Computed values

Task: estimate the r2SCAN on r2SCAN+rVV10 geometries result for a surface Ru atom (bonded to H and 9 Ru, and to Si of the adsorbate; 0.1 Å above the adsorbate-free surface's top heavy atom; one of 3 alike) beside the adsorbed product of the step SiH2* → SiH* + H* (earlier: SiH4 dissociates at its bond to H, then the fragment gives H to the face) on bare Ru(0001) surface (coverage 0.99 × 10¹⁴ cm⁻²) (remark: one H had left the Si atom beforehand, which the equation doesn't show; the product may have lower forms).
Answer: ground-state Bader charge of Ru -0.20 e and Bader charge on core-ionised Ru, counting the hole's positive charge -0.46 e